Computed values

According to GGA-PBEsol, Ta3Sn [Pm-3n] has a mean surface energy of the equilibrium shape of 2.17 J/m², a flatness of the equilibrium shape of 1, an elongation of the equilibrium shape of 1, a sphericity of the equilibrium shape of 0.97 and a formation energy of a 5 nm particle of 0.225 eV per atom.

At the r²SCAN level, the (112) surface of Nb4FeGa [P4/mcc] shows a surface energy of 2.37 J/m2.